Formula, Space group, Theory, Energy of mixing from Ba2ZnO3 and Ba2HgO3 in the C2/c structure [meV/atom]
Ba4 Hg1 O6 Zn1, Cc, r2SCAN meta-GGA, 9.422
Ba8 Hg3 O12 Zn1, P1, HSE06 hybrid DFT, 5.818